Formula & Symmetry & System & Method & Remark & Highest optical phonon frequency at Γ [cm⁻¹] \\
\hline
VCrIr3Fe3 & P-6m2 & - & DFT-PBEsol & doubtful; without LO-TO splitting & 289 \\
CsCl-type RhIn & - & biaxially strained by -1.6% in the (110) plane & hybrid DFT (HSE06) & without LO-TO splitting & 199 \\